First-principles data

hexagonal CrPt3 (space group #194) by PBEsol → mean density of states in a window of roughly ±0.4 eV centred on E_F 1.290 states/eV per atom, DOS spin polarization near E_F 53.89 %, polycrystalline shear modulus in the Voigt-Reuss-Hill approximation 81.59 GPa, Young's modulus (Voigt–Reuss–Hill average) 221.8 GPa, elastic constant C11 420.0 GPa, elastic constant C12 191.3 GPa
hexagonal Mg2PdGa3 (space group #194), cadmium-for-gallium substitution, 1/18 substitution by HSE03 → mean density of states in a window of roughly ±0.4 eV centred on E_F 0.253 states/eV per atom
tetragonal LaGaAl3 (space group #107), neutral antisite lanthanum on the aluminum sublattice (4-fold site), cell size N_atoms = 45 by r2SCAN → mean density of states in a window of roughly ±0.4 eV centred on E_F 0.445 states/eV per atom
TaWCN (space group P-6m2), neutral W vacancy (next to 6 C), 32-atom cell by HSEsol → mean density of states in a window of roughly ±0.4 eV centred on E_F 0.165 states/eV per atom
tetragonal HfTi5N6 (space group #123), neutral antisite hafnium on the titanium sublattice (site 2 of 3), cell size N_atoms = 48 by PBEsol → mean density of states in a window of roughly ±0.4 eV centred on E_F 0.400 states/eV per atom
tetragonal ZnAl5S8 (space group #119) by HSE06 → mean density of states in a window of roughly ±0.4 eV centred on E_F 0.152 states/eV per atom
trigonal PtNiCu2Al6 (space group #156), neutral copper vacancy (next to 8 Al and 3 Pt), cell size N_atoms = 30 by MS1 → mean density of states in a window of roughly ±0.4 eV centred on E_F 0.211 states/eV per atom
V2MnGeN (space group I4/mcm) by PBEsol → mean density of states in a window of roughly ±0.4 eV centred on E_F 0.734 states/eV per atom, DOS spin polarization near E_F -20.22 %, highest spin magnetic moment among all atomic sites 2.269 μ_B
tetragonal LaGa6Al (space group #123), mercury-for-gallium substitution (next to 2 Al and 3 Ga), 1/24 substitution by WC → mean density of states in a window of roughly ±0.4 eV centred on E_F 0.353 states/eV per atom
Nb3WV2C6 (space group Pm) by HSE06 → mean density of states in a window of roughly ±0.4 eV centred on E_F 0.340 states/eV per atom
monoclinic YAg7Al5 (space group #5), neutral antisite silver on the aluminum sublattice (site 2 of 3), cell size N_atoms = 26 by r2SCAN → mean density of states in a window of roughly ±0.4 eV centred on E_F 0.306 states/eV per atom
Y2AuZn7 (space group C222) by SG4 → mean density of states in a window of roughly ±0.4 eV centred on E_F 0.527 states/eV per atom
WC-type zirconium monotelluride by PBEsol → mean density of states in a window of roughly ±0.4 eV centred on E_F 0.264 states/eV per atom
hexagonal YRh3B2 (space group #191), nitrogen-for-boron substitution, 1/12 substitution by r2SCAN+SOC → mean density of states in a window of roughly ±0.4 eV centred on E_F 0.356 states/eV per atom
orthorhombic ScIn2S4 (space group #74) by rMS-RPBEl → mean density of states in a window of roughly ±0.4 eV centred on E_F 0.393 states/eV per atom
HfZrCuSi4 (space group Cmcm) by PBEsol → mean density of states in a window of roughly ±0.4 eV centred on E_F 0.268 states/eV per atom, polycrystalline shear modulus in the Voigt-Reuss-Hill approximation 103.2 GPa, Young's modulus (Voigt–Reuss–Hill average) 249.2 GPa, Poisson's ratio (Voigt–Reuss–Hill average) 0.207, longitudinal wave velocity of the polycrystalline aggregate 6.385 km s⁻¹, transverse wave speed c_T in a polycrystalline solid 3.880 km s⁻¹
L12 NbRu3 (space group #221), gold-for-ruthenium substitution, 1/24 substitution by SG4 → mean density of states in a window of roughly ±0.4 eV centred on E_F 1.044 states/eV per atom
monoclinic Sr4Cu3AgZn2 (space group #8) by LDA → mean density of states in a window of roughly ±0.4 eV centred on E_F 0.562 states/eV per atom, formation energy referenced to the Immm phases of Sr2Cu2Zn and Sr2Ag2Zn 5.531 meV/atom
hexagonal Zr3GeN2 (space group #194), niobium-for-zirconium substitution (3-fold site), 1/18 substitution by r2SCAN → mean density of states in a window of roughly ±0.4 eV centred on E_F 0.335 states/eV per atom
Nb2CrW2 (space group C2/m) by rMS-RPBEl → mean density of states in a window of roughly ±0.4 eV centred on E_F 0.611 states/eV per atom
Ba2Ir3O9 (space group I23) by r2SCAN → mean density of states in a window of roughly ±0.4 eV centred on E_F 0.516 states/eV per atom
monoclinic CaCu4In8 (space group #12), neutral antisite copper on the indium sublattice (10-fold site), cell size N_atoms = 26 by LDA → mean density of states in a window of roughly ±0.4 eV centred on E_F 0.335 states/eV per atom
C11b Cr2Al (space group #139), germanium-for-aluminum substitution, 1/9 substitution by vdW-DF3-opt2 → mean density of states in a window of roughly ±0.4 eV centred on E_F 0.781 states/eV per atom
Ti3CAsN (space group P-3m1), S substituting for N, 1 in 8 by rev-vdW-DF2 → mean density of states in a window of roughly ±0.4 eV centred on E_F 0.431 states/eV per atom
cubic MnRuNiAl (space group #216), cobalt-for-ruthenium substitution, 1/8 substitution by r2SCAN → mean density of states in a window of roughly ±0.4 eV centred on E_F 0.469 states/eV per atom, DOS spin polarization near E_F 73.28 %, net magnetic moment of the simulation cell (spin only) 33.39 μ_B, highest spin magnetic moment among all atomic sites 3.519 μ_B
cubic V6MoAl (space group #200), indium-for-aluminum substitution, 1/4 substitution by BEEF-vdW → mean density of states in a window of roughly ±0.4 eV centred on E_F 1.137 states/eV per atom
hexagonal Sc12Ir2TeSe3 (space group #174) by PBEsol → mean density of states in a window of roughly ±0.4 eV centred on E_F 1.028 states/eV per atom, formation energy referenced to the P-62m phases of Sc6IrTe2 and Sc6IrSe2 5.788 meV/atom
cubic Ba2CaRuO6 (space group #225), tantalum-for-calcium substitution, 1/4 substitution by PBEsol (remark: not the ground state) → mean density of states in a window of roughly ±0.4 eV centred on E_F 0.300 states/eV per atom, DOS spin polarization near E_F 38.03 %, net magnetic moment of the simulation cell (spin only) 10.17 μ_B, highest spin magnetic moment among all atomic sites 1.300 μ_B
Ta3MoC2 (space group P3m1) by AM05 → mean density of states in a window of roughly ±0.4 eV centred on E_F 0.341 states/eV per atom
orthorhombic Zr3TiNb2Sn2Pb (space group #38) by HSE06 → mean density of states in a window of roughly ±0.4 eV centred on E_F 0.638 states/eV per atom, formation energy referenced to the P-62m phases of Zr3Ti3Sn2Pb and Zr3Nb3Sn2Pb -21.30 meV/atom
hexagonal Y6GaBi2 (space group #189) by r2SCAN+D3(BJ)-ATM → mean density of states in a window of roughly ±0.4 eV centred on E_F 1.240 states/eV per atom
orthorhombic Ta5Ru6Cu (space group #71) by r2SCAN+SOC → mean density of states in a window of roughly ±0.4 eV centred on E_F 0.707 states/eV per atom